DFT results

Crystal; Functional; Remark; Net magnetic moment [μB/atom]
C14 NbFe2; DFT (PBEsol); doubtful; 0.14